First-principles data

Formula & System & Method & Remark & Arrhenius Ea of the reaction from the adsorbed state at 400 °C [eV] & Common logarithm of the forward reaction rate coefficient (per second, from the adsorbed state) at 400 °C & log10 of the backward rate constant (s⁻¹) at 400 °C & log10(r_fwd / s⁻¹) per site at 400 °C, reverse reaction neglected \\
\hline
dried amorphous SiO2, with strained, exposed Si and 1.4 free OH per nm² & reaction MoO2Cl2 → MoO2Cl2* (in which the surface's O-Si bond parts) at a full inhibitor layer of butanethiol (bound by BuSH → C4H9S* + H*; 0.7 per nm²), 1.45 nm² cell, gas at 10 Pa & transition-state theory on HSE06-D3(BJ)//r2SCAN+rVV10 & not checked against measurements; an unconfirmed saddle; one patch of a glass that a learned potential made; the slab has a lower form; with estimated vibrations & 0.19 & 10.4 & 5.3 & 3.1 \\